Simulation summary

According to r²SCAN+rVV10, a H monomer on Mo(211) (remark: this method missed its lab check on barriers; the slab's magnetism may be an artefact) has a lowest hopping diffusion barrier of 0.418 eV and a surface migration energy by the hopping mechanism, second easiest direction of 0.489 eV.

At the r²SCAN+rVV10 level, polar orthorhombic (Pca21) HfO2 with Mg on 3.12% of the cation sites, compensating vacancies on 1.56% of the O sites and uncompensated vacancies on 3.12% of the O sites (stress-free, one quasi-random Hf31MgO61 cell, single domain, axis 1 the long one and 3 along the polarization as counted from fluorite) (remark: not checked against measurements) shows an e33 of -1.49 C m⁻², an e31 of -1.38 C m⁻², an e32 of -1.34 C m⁻², an e15 of -0.22 C m⁻² and an e24 of 0.59 C m⁻².

According to TASK on r²SCAN geometries, Be-substituted GaP (F-43m, Ga-site dopant fraction 6.25%, dopant concentration 1.5×10²¹ cm⁻³) (periodic dopants in the neutral charge state, lattice vectors of the r2SCAN-relaxed undoped host, spin-orbit effects omitted) (remark: the same calculation in HSE06 missed its lab check) has a Drude effective mass for an equal density of holes in the rigid bands of the undoped host of 0.461 m0 and a rigid-band unscreened plasma energy of the pristine host at equal hole density of 2.15 eV.

At the r²SCAN+rVV10 level, the etch step (*Ge)(*GeH)GeBr2 + Br2(g) → (*Ge)GeBr3 + *GeHBr (Br2 breaking the Ge-Ge chain bond; once the site has reacted with 1 HBr) on Ge(110):H with one H per top Ge (surface unit cell of 1.36 nm²) (remark: not checked against measurements; other bonds change too) shows a reaction energy from the separated reactants to the product of -1.98 eV.

According to DFT (r2SCAN), an O atom (bonded to 1 Ga and 3 Zn at 1.87 to 2.12 Å) in amorphous Ga-Zn-O with Ga:Zn = 1:1 (defect-free quenched configuration #8) (remark: such values missed their lab check; a learned potential made the glass) has a ¹⁷O quadrupolar coupling constant C_Q of 2.43 MHz and an electric field gradient asymmetry parameter of 0.66.

At the LAK on r²SCAN geometries level, Be-substituted BAs (F-43m, B-site dopant fraction 6.25%, dopant concentration 2.3×10²¹ cm⁻³) (periodic dopants in the neutral charge state, lattice vectors of the r2SCAN-relaxed undoped host, spin-orbit effects omitted) (remark: the same calculation in HSE06 missed its lab check) shows a calculated ΔEg (undoped host, same hole density, jellium background) of 0.036 eV, a conductivity effective mass of the undoped host with an equal hole concentration in jellium of 0.389 m0 and an unscreened ħω_p (undoped host, same hole concentration in jellium) of 2.84 eV.

According to rev-vdW-DF2, an ordered monolayer of the thiol C2H6S (R-SH → RS* + ½ H2, R = ethyl) on clean iridium (111) surface (Γ = 5.24 molecules nm⁻², 1/cell) has a ⟨N_bonds⟩ (molecule–surface) of 3 per molecule and a mean bond length between adsorbate S and surface Ir of 2.56 Å.

At the DFT (r2SCAN) level, α-Ga2O3 (R-3c) with Ti on 3.12% of the Ga sites (1.3×10²¹ cm⁻³) (periodic array of neutral dopants, at the undoped r2SCAN lattice, site symmetry 1, no spin-orbit coupling) (remark: not checked against measurements; another form is close in energy, and other methods may prefer it; dopant states pin the Fermi level, so the carrier count is an estimate) shows an electron Fermi energy (EF − Ec) from the unperturbed host band structure at the same carrier concentration of 0.161 eV and a rigid-band DOS at EF of the host at the same n-type carrier concentration of 3.8e+20 per eV per cm³.

At the r²SCAN+rVV10 level, S-covered W(110) at a coverage of 14.2 S atoms/nm², starting from the clean surface (surface unit cell of 0.85 nm²) (remark: a rebuilt layer, which a real surface needn't reach) shows a Q_Bader (mean) of added S bound to 3 W of -0.72 e and a mean S-W bond distance for added S coordinated to 3 W of 2.408 Å.

At the DFT (r2SCAN) level, a Zn atom (bonded to 4 O at 1.90 to 2.00 Å) in amorphous In-Zn-O with In:Zn = 1:2 (defect-free quenched configuration #6) (remark: such values missed their lab check; a learned potential made the glass) shows a zinc-67 quadrupolar coupling C_Q of 24.8 MHz and an electric field gradient asymmetry parameter of 0.48.

According to RPBE//rev-vdW-DF2, AlCp adsorbed on Al/Ru-terminated RuAl(110) (remark: the same calculation in rev-vdW-DF2 missed its lab check; an adsorbate's ring lies on the surface, and has nearly left its metal) has a formation energy (against AlCp(g)) of -1.53 eV and a formation energy (reference species: Al(s), CH4(g), H2(g)) of 5.69 eV.

According to optB88-vdW//rev-vdW-DF2, the SiH2Cl2* → SiHCl2* + H* step on RhSi(011) with Si termination, MnP prototype, axes b < a < c, and 8.8 Cl per nm² preadsorbed (1.58 nm² surface supercell) (remark: the same calculation in rev-vdW-DF2 missed its lab check on clean surfaces' barriers; it binds differently on the clean surface) has a change in transition-state energy from the clean surface, with both energies relative to the gas of 1.00 eV.

According to rev-vdW-DF2, an ordered monolayer of the alcohol C4H10O (R-OH → RO* + H*, R = butyl, H* on a surface anion) on bare tetragonal SrTiO3(001), SrO-ended (remark: this kind of calculation missed its lab check) has a packing density with the lower energy per molecule (3.3 vs. 4.95) of 3.30 molecules/nm².

According to DFT (r2SCAN), an O atom (bonded to 3 In and 1 Zn; 2.90 Å from the defect) at an O vacancy holding one H (charge -1; as H on metal; the missing O was bonded to 3 In and 1 Ga; nearest metals In at 2.2 Å, In at 2.6 Å, Ga at 2.7 Å, In at 2.8 Å and In at 3.3 Å) in amorphous In-Ga-Zn oxide (In:Ga:Zn = 5:1:6) (remark: such values missed their lab check; a learned potential made the glass; it may ionize in a larger cell; metals trap two of the electrons, and in HSE06 such forms are almost never as stable as charge +1) has a ¹⁷O quadrupolar coupling constant C_Q of -2.93 MHz and an electric field gradient asymmetry parameter of 0.21.

At the r²SCAN on r²SCAN+rVV10 geometries level, a free-standing (010) film of 6 cation layers cut from antipolar orthorhombic (Pbca) Hf0.5Zr0.5O2 (indexed on a 10.0 × 5.2 × 5.1 Å cell, Hf and Zr in alternate planes, bare) (remark: not checked against measurements; it may have no barrier to the lower form; only metastable) shows a surface energy per unit area (mean of both faces) of 1.83 J m-2, an energy measured from that of the bulk P21/c monoclinic structure of 522.8 meV per cation and an absolute electrostatic potential energy difference between the vacuum regions on either side of the slab of 0.90 eV.

At the r²SCAN+rVV10//rev-vdW-DF2 level, the decomposition of MoBr2* into MoBr* and Br* over the Mo/Si-terminated (110) facet of MoSi2 in its tetragonal phase (remark: this method puts whole depositions too far uphill) shows an energy change of the surface reaction, each species adsorbed on its own of 0.71 eV.